First-principles data

With RPBE on PBEsol geometries, we obtain for S substituting for Mo at a ⟨100⟩ edge dislocation in molybdenum [Im-3m] (b = ⟨100⟩, line direction ⟨011⟩, slip plane (011), defect spacing of 8.9 Å along the line) (remark: the same calculation in r2SCAN missed its lab check in other metals) an Eb to the dislocation, positive if attractive of 2.69 eV.
Calculations on Fe on In's site at the In core of the 90° Shockley partial in InP [F-43m] (Burgers vector 1/6⟨112⟩, line along ⟨110⟩, glide plane (111), core structure: glide set, with the double-period reconstruction, one defect per 16.7 Å of line) with HSE06 on r2SCAN geometries (remark: the same calculation in r2SCAN missed its lab check in Si; includes the potential of a charged line, which depends on the cell) yield an Eb to the dislocation, attraction positive, EF − E_VBM = 64% of Eg, q = +1 at the core and -1 in the bulk of 0.62 eV and a dislocation binding energy of the defect with charge -1, positive if attractive of -0.12 eV.
With r2SCAN meta-GGA, we obtain for P substituting for As at the As-core Lomer edge dislocation in gallium monoarsenide [F-43m] (Burgers vector 1/2⟨110⟩, line along ⟨110⟩, glide plane (001), core structure: 5/7 ring, one defect per 16.0 Å of line) (remark: this method missed its lab check in Si; the crystal between the cell's cores is strongly sheared) a defect–dislocation binding energy at EF = EV + 0.24 eV, positive for attraction of 0.30 eV and a defect–dislocation binding energy at EF = EV + 0.37 eV, positive for attraction of 0.30 eV.
Calculations on Fe interstitial at the 30° Shockley partial dislocation in germanium [Fd-3m] (Burgers vector 1/6⟨112⟩, line along ⟨110⟩, glide plane (111), core structure: glide set, with its core atoms paired along the line, one defect per 16.1 Å of line) with r2SCAN meta-GGA (remark: this method missed its lab check in Si) yield a segregation energy from the bulk (charge state +1) to the dislocation core (charge state -1), Fermi level at mid-gap, sign chosen so that positive means attraction of 0.46 eV and a dislocation binding energy of the defect with charge 0, positive if attractive of 0.79 eV.
With r2SCAN meta-GGA, we obtain for Rh on Si's site at the 90° Shockley partial in Si [Fd-3m] (Burgers vector 1/6⟨112⟩, line along ⟨110⟩, glide plane (111), core structure: glide set, with the single-period reconstruction, one defect per 15.4 Å of line) (remark: this method missed its lab check) a defect–dislocation binding energy at EF = EV + 0.08 eV, positive for attraction of 0.78 eV and a defect–dislocation binding energy at EF = EV + 0.59 eV, positive for attraction of 1.53 eV.
With r2SCAN meta-GGA, we obtain for vacancy-type Frank partial, C core, with interstitial C at the core, in carborundum [P63mc] (4H polytype, b = 1/4[0001], line direction ⟨11-20⟩, fault plane (0001), lowest-energy core found, one defect every 12.3 Å along the line) (remark: this method missed its lab check in Si; the core shifts or is rebuilt, so it depends on the defects' spacing; may include the metastable core's own relaxation) a defect–dislocation binding energy at EF = EV + 0.57 eV, positive for attraction of 4.86 eV and a defect–dislocation binding energy at EF = EV + 1.74 eV, positive for attraction of 5.14 eV.
With RPBE on PBEsol geometries, we obtain for Zn on Al's site at the 1/2⟨110⟩ 60° dislocation in Al [Fm-3m] (Burgers vector 1/2⟨110⟩, line along ⟨110⟩, glide plane (111), one defect per 8.5 Å of line) (remark: the same calculation in r2SCAN missed its lab check) an Eb to the dislocation, positive if attractive of 0.06 eV.
With r2SCAN on PBEsol geometries, we obtain for substitutional Ar on the Pt site at the 1/2⟨110⟩ 60° dislocation in platinum [Fm-3m] (b = 1/2⟨110⟩, ξ ∥ ⟨110⟩, (111) glide plane, defect repeated periodically every 8.3 Å along the line) (remark: this method missed its lab check in other metals) an Eb to the dislocation, positive if attractive of 1.82 eV.
Calculations on P_B substitutional defect at a 30° Shockley partial with B core in boron monoarsenide [F-43m] (Burgers vector 1/6⟨112⟩, line along ⟨110⟩, glide plane (111), core structure: glide set, with its core atoms paired along the line, one defect per 13.5 Å of line) with HSE06 on r2SCAN geometries (remark: the same calculation in r2SCAN missed its lab check in Si; includes the potential of a charged line, which depends on the cell) yield a segregation energy from the bulk (charge state +2) to the dislocation core (charge state +1), Fermi level at mid-gap, sign chosen so that positive means attraction of 1.72 eV, a dislocation binding energy of the defect with charge +2, positive if attractive of 1.69 eV and a dislocation binding energy of the defect with charge +1, positive if attractive of 1.81 eV.
Calculations on Cu_Al substitutional defect at a 90° Shockley partial with Al core in aluminium arsenide [F-43m] (Burgers vector 1/6⟨112⟩, line along ⟨110⟩, glide plane (111), core structure: glide set, with the double-period reconstruction, one defect per 16.1 Å of line) with r2SCAN meta-GGA (remark: this method missed its lab check in Si; includes the potential of a charged line, which depends on the cell) yield a defect–dislocation binding energy at EF = EV + 0.78 eV, positive for attraction of 1.92 eV and a defect–dislocation binding energy at EF = EV + 1.29 eV, positive for attraction of 0.78 eV.
With dielectric-dependent r2SCAN hybrid on r2SCAN geometries, we obtain for P-site C at the 30° Ga-core Shockley partial in gallium monophosphide [F-43m] (Burgers vector 1/6⟨112⟩, line along ⟨110⟩, glide plane (111), core structure: glide set, with its core atoms paired along the line, one defect per 15.4 Å of line) (remark: the same calculation in r2SCAN missed its lab check in Si; only the best place tried, as it's hardly bound or is repelled; includes the potential of a charged line, which depends on the cell) a segregation energy from the bulk (charge state -1) to the dislocation core (charge state +1), Fermi level at mid-gap, sign chosen so that positive means attraction of -0.02 eV.
With r2SCAN meta-GGA, we obtain for Ti substituting for Ga at a mixed (a+c) threading dislocation in gallium mononitride [P63mc] (b = 1/3⟨11-23⟩, line direction [0001], slip plane (1-100), lowest-energy core found, one defect every 10.4 Å along the line) (remark: this method missed its lab check in Si; may not be converged with the cell's size; the clean core glided as it trapped holes) a defect–dislocation binding energy at EF = EV + 0.5 eV, positive for attraction of 0.93 eV and a defect–dislocation binding energy at EF = EV + 1.99 eV, positive for attraction of 1.30 eV.
Calculations on Ag_i at the 30° Te-core Shockley partial in cadmium(II) telluride [F-43m] (Burgers vector 1/6⟨112⟩ on the (111) glide plane, line ∥ ⟨110⟩, lowest core energy found, defect spacing 18.5 Å along the line) with r2SCAN meta-GGA (remark: this method missed its lab check in Si; includes the potential of a charged line, which depends on the cell) yield a defect–dislocation binding energy at EF = EV + 0.51 eV, positive for attraction of 1.13 eV and a defect–dislocation binding energy at EF = EV + 1.12 eV, positive for attraction of 1.13 eV.
With r2SCAN meta-GGA, we obtain for Si dopant on the C lattice site at the positive (interstitial) Frank partial in carbon [Fd-3m] (Burgers vector 1/3⟨111⟩, line along ⟨110⟩, fault plane (111), core structure: 5/7 ring, with every atom fourfold, one defect per 10.1 Å of line) (remark: this method missed its lab check in Si) a defect–dislocation binding energy at EF = EV + 0.14 eV, positive for attraction of 3.38 eV and a defect–dislocation binding energy at EF = EV + 3.3 eV, positive for attraction of 3.38 eV.
Calculations on interstitial Na atom at an edge-type threading dislocation (a-type) in aluminium nitride [P63mc] (Burgers vector 1/3⟨11-20⟩, line along [0001], glide plane (1-100), core structure: 4 ring, one defect per 10.0 Å of line) with r2SCAN meta-GGA (remark: this method missed its lab check in Si; the clean core has a lower form, which was corrected for; the core shifts or is rebuilt, so it depends on the defects' spacing) yield a defect–dislocation binding energy at EF = EV + 0.56 eV, positive for attraction of 3.45 eV and a defect–dislocation binding energy at EF = EV + 3.09 eV, positive for attraction of 5.19 eV.
Calculations on substitutional Rh on the Au site at the 1/2⟨110⟩ 60° dislocation in gold [Fm-3m] (b = 1/2⟨110⟩, ξ ∥ ⟨110⟩, (111) glide plane, defect repeated periodically every 8.7 Å along the line) with RPBE on PBEsol geometries (remark: the same calculation in r2SCAN missed its lab check in other metals) yield an Eb to the dislocation, positive if attractive of 0.04 eV.